Computed values

* alpha-germanium telluride, (11-20) face, slab thickness = 8.4 Å: LDA electron affinity 4.42 eV [expt.: GeTe (R3m): electron affinity = 4.2 eV (2e+20 carriers per cm³, from Al-Al2O3-GeTe junction, tunnelling)]
* PbSn4Te5 (space group I4/mmm), (110) face, slab thickness = 12.9 Å: HSE06 electron affinity 3.42 eV